DFT results

We ran PET-OMAD-S (machine-learned potential) on orthorhombic MgGeN2 [Pna21] and found that its E_form is -0.71 eV per atom.
We ran DFT (r2SCAN) on Al2Ge2O7 [C2/c, No. 15] and found that its E_form is -2.52 eV per atom.
We ran rVV10 on PtSSe [Cm, No. 8] and found that its E_form is -0.40 eV per atom.
We ran DFT (r2SCAN) on CoIrPd6Zn8 [I4/mmm, No. 139] and found that its E_form is -0.46 eV per atom.
When MgScHf [P4/nmm, No. 129] is calculated with PET-OMat-S (machine-learned potential), the E_form is -0.02 eV per atom.
We ran DFT (r2SCAN) on Ti3Cu [P4/mmm, No. 123] and found that its E_form is -0.06 eV per atom.
When Pt2Ag3 [I4/mmm, No. 139] is calculated with hybrid DFT (HSE06) (remark: doubtful: it includes the strain energy of another functional's geometry), the E_form is -0.01 eV per atom.
We ran hybrid DFT (HSE06) on Mg6STe3Se2 [C2/m, No. 12] and found that its E_form is -1.17 eV per atom.
When Nb2Ni [I4/mcm] is calculated with SevenNet-0 (machine-learned potential), the E_form is -0.20 eV per atom.
When Zr3AlO [Cmcm] is calculated with DFT (r2SCAN), the E_form is -1.43 eV per atom.
We ran hybrid DFT (HSE06) on HgAl2SnO6 [R-3] and found that its E_form is -2.05 eV per atom.
When Ge9C [Imm2] is calculated with DFT-PBEsol, the E_form is 0.21 eV per atom.
When MgZn5STe3Se2 [Pm, No. 6] is calculated with DFT (LDA) (remark: doubtful: it includes the strain energy of another functional's geometry), the E_form is -0.50 eV per atom.
We ran OFR2 on PbSn4Se5 [C2/m, No. 12] (remark: doubtful: it includes the strain energy of another functional's geometry) and found that its E_form is -0.46 eV per atom.
When Cd3S2Se [C2/c] is calculated with DFT-PBEsol, the E_form is -0.51 eV per atom.
We ran BEEF-vdW on NaScGe2O6 pyroxene (remark: doubtful: it includes the strain energy of another functional's geometry) and found that its E_form is -2.26 eV per atom.
We ran hybrid DFT (HSE06) on ZrTi2Re8Al [P3m1, No. 156] (remark: doubtful: it includes the strain energy of another functional's geometry) and found that its E_form is -0.28 eV per atom.
When Y6AsP4Bi [C2/m, No. 12] is calculated with hybrid DFT (HSE06) (remark: doubtful: it includes the strain energy of another functional's geometry), the E_form is -1.68 eV per atom.
We ran DFT-PBEsol on LaPrNi4In2 [C2/m] and found that its E_form is -0.42 eV per atom.
We ran DFT-PBEsol on Mo2WPt6CuNi2 [Cmmm, No. 65] and found that its E_form is -0.25 eV per atom.
We ran hybrid DFT (HSE06) on Ag4CuAl3 [P2/m, No. 10] (remark: doubtful: it includes the strain energy of another functional's geometry) and found that its E_form is -0.03 eV per atom.
When a two-dimensional (2D) nanosheet of Ta7Se12 [C2/m, No. 12] (1 layer) is calculated with rVV10, the E_form is -0.64 eV per atom.
We ran SevenNet-0 (machine-learned potential) on Ca3ScTi2O9 [P-3m1, No. 164] and found that its E_form is -3.01 eV per atom.
We ran DFT-PBEsol on La3YSc2O6 [C2/m, No. 12] and found that its E_form is -2.92 eV per atom.